Simulation summary

- SrCaThPo$_{4}$ (P2/m): r2SCAN meta-GGA magnetization M 0.0 Bohr magnetons per atom
- RuRe2O6 (P321): r2SCAN+DMFT at 600 K magnetic-ion character at the poorer band edge in DMFT, set to 0 if gapless or if a wide band determines the gap 0.00 %
- SrFe4Si2P2 (P4/mmm): r2SCAN meta-GGA E$_{f}$ -0.5 eV atom⁻¹
- Ru4C (R-3m): r2SCAN meta-GGA calculated E$_{g}$ 0.0 eV
- forsterite (magnesium orthosilicate): G0W0 from r2SCAN calculated direct bandgap E$_{g}$,dir (G0W0 with SOC) 8.40 eV, calculated difference between the direct and fundamental band gaps (G0W0+SOC) 0.00 eV
- ScNiAl$_{2}$ (Cmcm), (0 1 0) facet, no spin: r2SCAN meta-GGA workfunction 3.2 eV
- SrCuF$_{4}$ (I4/mcm): r2SCAN+U highest magnetic moment on any atom 0.79 Bohr magnetons, μ_0M_s 0.00 T, energetic preference for ferromagnetism over the lowest-lying alternative ordering -1 meV per magnetic atom
- Fe$_{2}$GaCrO$_{6}$ (Pna2$_{1}$): r2SCAN+U bulk modulus B$_{0}$ 195 GPa
- Sc$_{3}$CrC$_{2}$N$_{2}$ (P6$_{3}$/mmc): r2SCAN meta-GGA E$_{f}$ -1.3 eV atom⁻¹
- CuIr2O5 (P2/m): r2SCAN meta-GGA ρ 10.09 g/cc, signed distance to the hull of all other phases (positive above) 54 meV/atom, cohesion energy 4.89 eV atom⁻¹, Fermi-level density of states 0.46 per eV per atom
- Sr$_{3}$NiO$_{5}$ (Immm): r2SCAN+U E$_{f}$ -2.3 eV atom⁻¹
- Ni$_{3}$Pd$_{4}$Cu (R$\bar{3}$m): r2SCAN meta-GGA highest magnetic moment on any atom 0.98 Bohr magnetons, μ_0M_s 0.38 T, magnitude of the spin polarisation P at the Fermi energy 57 %, energetic preference for ferromagnetism over the lowest-lying alternative ordering 60.9 meV per magnetic atom
- La2CuAlO6 (P21/c), (001) surface: r2SCAN+U γ$_{surf}$ 1.4 J/m^2
- SrScIO$_{6}$ (P312): diffusion Monte Carlo on cohesion (with LDA's fixed nodes) atomisation energy per atom calculated with diffusion QMC 4.61 eV atom⁻¹
- AsTe$_{3}$ (Ia$\bar{3}$d): r2SCAN+rVV10 magnetization M 0.0 Bohr magnetons per atom
- RaFe2O3(OH)2·9H2O (P-1): r2SCAN+U+rVV10 ρ 3.09 g/cc, signed distance to the hull of all other phases (positive above) 33 meV/atom
- Rh$_{7}$IrAl$_{8}$ (R3m): r2SCAN meta-GGA E$_{f}$ -0.9 eV atom⁻¹
- Cr$_{5}$CoGa$_{3}$ (I4mm): DFT (PBEsol) E$_{f}$ -0.1 eV atom⁻¹
- Co$_{5}$Ni$_{2}$In$_{11}$ (C2): r2SCAN meta-GGA E$_{f}$ 0.0 eV atom⁻¹
- CsCeMnCl$_{7}$ (P4$_{2}$/mmc): r2SCAN+U bulk modulus B$_{0}$ 18 GPa
- HoNiPb5 (C2/m): r2SCAN meta-GGA (remark: 4f levels left out) calculated E$_{g}$ 0.0 eV
- BaBe$_{3}$O$_{4}$ (P$\bar{6}$2c): r2SCAN meta-GGA bulk modulus B$_{0}$ 144 GPa
- B8 magnesium telluride: the RPA on formation and cohesion (on r2SCAN's orbitals) formation energy from exact exchange plus RPA correlation (EXX+RPA) -1.07 eV atom⁻¹, cohesive energy E$_{coh}$ from ACFDT-RPA 2.86 eV atom⁻¹ [experiment: MgTe (phase not stated): formation enthalpy -50 kcal/mol, or -1.08 eV/atom (298 K), cohesive energy 571 kJ/mol (heats of formation)]
- SrCoMoN3 (C2/m): r2SCAN meta-GGA calculated E$_{g}$ 0.1 eV
- SrCo$_{6}$O$_{11}$ (P6$_{3}$/mmc): r2SCAN+U magnetization M 0.0 Bohr magnetons per atom
- Li$_{2}$NiSn (F$\bar{4}$3m), start: r²SCAN: G0W0's levels and their symmetry (from r2SCAN, with HSE06's spin-orbit coupling) energy margin of the class assignment at the G0W0 level 0.50 eV, signed inversion gap at the G0W0 level (negative when bands are inverted) -1.85 eV
- HfNbMn$_{3}$Fe (P6$_{3}$mc): r2SCAN meta-GGA highest magnetic moment on any atom 2.52 Bohr magnetons, μ_0M_s 0.00 T, magnitude of the spin polarisation P at the Fermi energy 0.00 %
- WNiBe (Pnma), (1 1 0) facet, no spin: r2SCAN meta-GGA workfunction 4.5 eV
- melilite-type Sr$_{2}$MgGe$_{2}$O$_{7}$, (1 1 1) facet: r2SCAN meta-GGA γ$_{surf}$ 1.1 J/m^2
- NaZnAlN2 (P21/c): r2SCAN meta-GGA ρ 4.03 g/cc, cohesion energy 3.87 eV atom⁻¹
- Au$_{2}$GeMoO$_{6}$ (C222$_{1}$): r2SCAN meta-GGA cell volume per atom 14 Å³/atom
- NiSc2SbO6 (R-3): r2SCAN+U+rVV10 cell volume per atom 12 Å³/atom